First-principles data

formula & system & method & remark & result \\
\hline
O* on clean GaN(10$\bar{1}$0) & coverage of 1.01 × 10¹⁴ cm⁻² & rev-vdW-DF2//r2SCAN+rVV10 & not checked against measurements & adsorption energy (negative if bound) -3.54 eV; adsorption energy (against half a free O2 molecule) -0.45 eV \\
electron-impact fragmentation of ZnClI gas into the cation ZnCl⁺ and the atomic anion I⁻ & - & ωB97M-V//ωB97X-D3(BJ) & not checked against measurements & thermochemical threshold energy at 0 K 9.14 eV \\